## AlBNP (P3m1, trigonal), (11-20) face, 9.5 Å film
HSE06@PBE results
E<sub>vac</sub> − E<sub>VBM</sub>: 5.51 eV

## Ga<sub>3</sub>BP<sub>4</sub> (R3m, rhombohedral)
GGA-PBE results
shear modulus (VRH average): 57.67 GPa
VRH-averaged elastic modulus E: 141.8 GPa
elastic tensor component C<sub>11</sub>: 161.3 GPa
elastic tensor component C<sub>12</sub>: 49.77 GPa

## fcc Ni, (111) face, 10.2 Å film
PET-OMat-S (machine-learned potential) results
surface energy per unit area: 2.05 J m-2
experiment: Ni (Fm-3m): mean surface energy = 1.86 J/m² (in ultra high vacuum or helium)

## Hf-Al compound HfAl (P-6m2, hexagonal), (11-20) face, 10.7 Å film
RPBE results
work function: 3.18 eV